First-principles data

Q: What does RPBE + defect scattering theory give for O at a vacancy of Pt near Pt on Al's site in Pt$_2$Al$_3$ [P$\bar{3}$m1] (on one Al 2d site) (remark: not checked against measurements)?
A: The average residual resistivity per at.% over crystal directions, dilute limit is 37.4 μΩ cm per at.%.

Q: What does LAK + defect scattering theory give for interstitial N next to a vacancy of Rh in Rh [Fm-3m]?
A: The dilute-limit defect resistivity per at.% is 4.65 μΩ cm per at.%.

Task: estimate the PBEsol + defect scattering theory result for O at a vacancy of Pt near Pt on Al's site in PtAl$_2$ (platinum dialuminide) [Fm$\bar{3}$m] (remark: not checked against measurements).
Answer: dilute-limit defect resistivity per at.% 17.0 μΩ cm per at.%

Q: What does r²SCAN + defect scattering theory give for O at a vacancy of Cu near Cu on Al's site in Cu$_2$Al$_3$ [P$\bar{3}$m1] (on one Al 2d site) (remark: not checked against measurements)?
A: The average residual resistivity per at.% over crystal directions, dilute limit is 32.5 μΩ cm per at.%, the residual resistivity increase per at.% of defects along [100], dilute limit is 30.1 μΩ cm per at.% and the residual resistivity increase per at.% of defects along [001], dilute limit is 37.2 μΩ cm per at.%.

Task: estimate the LAK + defect scattering theory result for a defect pair of a F interstitial defect and the Sc vacancy (F$_\text{i}$–V$_\text{Sc}$) in Al$_3$Sc (scandium trialuminide) [Pm$\bar{3}$m] (remark: not checked against measurements).
Answer: dilute-limit defect resistivity per at.% 22.1 μΩ cm per at.%

Q: What does RPBE + defect scattering theory give for one excess Co atom in NiSi$_2$ (nickel disilicide) [Fm$\bar{3}$m] (in a Ni site, the original Ni pushed off it) (remark: not checked against measurements; the real crystal may never be dilute in its defects; less reliable, as a host atom has left its site)?
A: The dilute-limit defect resistivity per at.% is 10.8 μΩ cm per at.%.

Q: What does RPBE + defect scattering theory give for interstitial C next to a vacancy of Ca in CaSi [Cmcm] (in a hole beside the vacant site) (remark: not checked against measurements)?
A: The average residual resistivity per at.% over crystal directions, dilute limit is 69.7 μΩ cm per at.%.

Task: estimate the LAK + defect scattering theory result for a defect pair of an O interstitial defect and the Al vacancy (O$_\text{i}$–V$_\text{Al}$) in Al$_3$Ni [Pnma] (vacancy at the Al 8d Wyckoff position) (remark: not checked against measurements; only metastable, as the same atoms are lower as a pair; another form has nearly the same energy).
Answer: average residual resistivity per at.% over crystal directions, dilute limit 38.6 μΩ cm per at.%